Simulation summary

[r2SCAN] indium(I) sulfide (In2S) (space group Pn-3m, cubic): formation energy = 0.4 eV per atom
[PBEsol] CaSn3O4, ultrathin sheet: formation energy = -1.6 eV per atom
[PET-MAD-S 1.6 (machine-learned potential)] CuCNS (space group P63mc): formation energy = 0.1 eV per atom
[PBEsol] Fe6SnPb2Si3 (space group P3m1, trigonal): formation energy = 0.0 eV per atom
[PET-OMat-S (machine-learned potential)] As3Sb (space group Pm, monoclinic): formation energy = 0.0 eV per atom
[LDA] In2GaAlO6 (space group P-6m2, hexagonal): formation energy = -2.4 eV per atom
[PBE] SmHfSi (space group I4/mmm, tetragonal): formation energy = -0.5 eV per atom
[PBE] LuScTa2O8 (space group P2, monoclinic) (remark: doubtful: it includes the strain energy of another functional's geometry): formation energy = -3.3 eV per atom
[PBEsol] CaSi6N8 (space group Imm2, orthorhombic): formation energy = -1.2 eV per atom
[PET-MAD-S 1.6 (machine-learned potential)] w-BN (space group P63mc): formation energy = -1.3 eV per atom; vs experiment: formation enthalpy -262 kJ/mol (w-BN (wurtzitic), 298 K, derived from measured w-BN to h-BN transformation enthalpy, differential scanning calorimetry)
[BLYP] TiMoS4 (space group P-6m2) (remark: doubtful: it includes the strain energy of another functional's geometry): formation energy = -0.9 eV per atom
[PBE] MgPb2Zn3Se6 (space group P31m, trigonal) (remark: doubtful: it includes the strain energy of another functional's geometry): formation energy = -0.6 eV per atom
[PET-OMAD-S (machine-learned potential)] InGaAsSb (space group R3m, rhombohedral): formation energy = -0.2 eV per atom
[PET-OMat-S (machine-learned potential)] K3Au3Bi2 (space group P-6m2): formation energy = -0.1 eV per atom
[r2SCAN] CrFePt2 (space group Pmmm, orthorhombic) (remark: doubtful: it includes the strain energy of another functional's geometry): formation energy = -0.4 eV per atom
[SCAN] MoReS4 (space group P-3m1, trigonal) (remark: doubtful: it includes the strain energy of another functional's geometry): formation energy = -0.6 eV per atom
[PET-OMat-S (machine-learned potential)] Mn3WP2As2 (space group Pm): formation energy = -0.4 eV per atom
[SCAN] cubic cesium lead fluoride (space group Pm-3m, cubic): formation energy = -2.7 eV per atom
[PBE] Mo4NiP (space group P4/mcc, tetragonal): formation energy = -0.2 eV per atom
[PBEsol] HfRuN2 (space group P-6m2) (remark: doubtful): formation energy = -0.3 eV per atom
[PBE] Ru8SiGe3 (space group P-6m2): formation energy = 0.0 eV per atom
[PBE] IrSnO4 (space group Cmmm, orthorhombic): formation energy = -1.1 eV per atom
[PET-OMat-S (machine-learned potential)] Ge3Si3P8 (space group P-6, hexagonal): formation energy = 0.2 eV per atom
[PET-MAD-S 1.6 (machine-learned potential)] Hg3SeTe2 (space group P-3m1, trigonal): formation energy = -0.1 eV per atom